Compound, Space group, Case, Theory, Remark, Quadrupole coupling constant of ⁶⁷Zn [MHz]
wurtzite ZnO, P63mc, "As on Zn's site, charge +2, spin 1/2, about C3v symmetry, nucleus: Zn with 4 O at 1.96 to 1.99 Å, 5.63 Å from the atom with the most spin, mean of 3 alike", PBEsol on HSE06 geometries, "this charge is never the stable one; the sign means little, as η is near 1", -4.08